DFT results

- KZnSb (11-20) (P-6m2), film 4.5 angstroms in thickness: r2SCAN+SOC surface formation energy 0.5 J m⁻²